crystal  system  method  remark  ground-state IAO charge of Ga [e]
amorphous SiO2 on amorphous InGaZnO4  Ga atom (bonded to 5 O at 1.86 to 2.12 Å; 5.2 Å into the amorphous InGaZnO4 from the interface) in a stack  HSE06  one small model of the interface  1.07
Al$_{0.25}$Ga$_{0.75}$As coherently grown on (001)-oriented GaAs  Ga atom (bonded to 4 As at 2.46 Å; 0.7 Å into the Al0.25Ga0.75As from the interface) in a stack  HSE06  one small model of the interface; the alloy is an ordered stand-in  0.09
amorphous Al2O3 on amorphous In3GaZn2O8  Ga atom (bonded to 3 O at 1.83 to 1.86 Å and 1 In at 2.71 Å; 1.8 Å from the defect's centre; 1.1 Å into the amorphous In3GaZn2O8 from the interface) at an O vacancy (charge 0; 0.1 Å into the amorphous In3GaZn2O8 from the interface) in a stack  HSE06  one small model of the interface; not converged with the cell's size  0.82
a-Al$_{2}$O$_{3}$/a-InGaZn$_{4}$O$_{7}$ stack  Ga atom (bonded to 3 O at 1.86 to 1.89 Å and 1 N at 1.88 Å; bonded to the added N; 0.4 Å into the amorphous Al2O3 from the interface) at an O vacancy with added NH (charge 0; at the interface) in a stack  HSE06  one small model of the interface; includes a wider rearrangement of the stack; atoms move off their sites  1.08
Al$_{0.25}$Ga$_{0.75}$N(0001)–Al$_{2}$O$_{3}$ interface structure  Ga atom (bonded to 1 H at 1.54 Å and 3 N at 1.97 to 1.98 Å; 0.9 Å into the Al0.25Ga0.75N from the interface at the Ga face (0001) of Al0.25Ga0.75N) in a stack  HSE06  one small model of the interface; the glass has partly ordered  0.66
SiO$_{2}$/GaN structure with polar interfaces  Ga atom (bonded to 3 N at 1.87 to 1.89 Å; 2.3 Å from the defect's centre; 1.0 Å into the GaN from the interface at the Ga face (0001) of GaN) at an O vacancy (charge +2; 1.2 Å into the amorphous SiO2 from the interface at the Ga face (0001) of GaN) in a stack  HSE06  one small model of the interface; atoms move off their sites  0.98
GaN(0001)–Al$_{2}$O$_{3}$ interface structure  Ga atom (bonded to 3 N at 1.99 to 2.03 Å and 1 Al at 2.69 Å; 1.6 Å from the defect's centre; 0.7 Å into the GaN from the interface at the Ga face (0001) of GaN) at an O vacancy (charge 0; 0.8 Å into the amorphous Al2O3 from the interface at the Ga face (0001) of GaN) in a stack  HSE06  one small model of the interface; the glass has partly ordered  0.46
non-crystalline SiO$_{2}$ on the (010) plane of beta-phase Ga$_{2}$O$_{3}$  Ga atom (bonded to 4 O at 1.76 to 1.94 Å; at the interface) in a stack  HSE06  one small model of the interface  1.19
Si$_{3}$N$_{4}$/GaN structure with polar interfaces  Ga atom (bonded to 3 N at 1.92 to 1.98 Å; 1.8 Å from the defect's centre; 0.8 Å into the GaN from the interface at the Ga face (0001) of GaN) at an N vacancy (charge 0; spin moment 1 μB; 1.4 Å into the GaN from the interface at the Ga face (0001) of GaN) in a stack  HSE06  one small model of the interface  0.62
non-crystalline Al$_{2}$O$_{3}$ on the ($\bar{2}$01) plane of beta-phase Ga$_{2}$O$_{3}$  Ga atom (bonded to 4 O at 1.83 to 1.87 Å; 5.2 Å into the β-Ga2O3 from the interface) in a stack  HSE06  one small model of the interface; the glass has partly ordered  1.14